Cl/NiAl(110) with 17.3 Cl atoms nm⁻² adsorbed on the originally clean surface, removal of one surface atom as Ni(g), surface area of 0.92 nm² per cell by r2SCAN+rVV10 (remark: not checked against measurements; a rebuilt layer, which a real surface needn't reach; an upper bound; r2SCAN+rVV10's magnetism here may be an artefact) → lowest removal energy found among the sites, with any ligands supplied by the surface 4.94 eV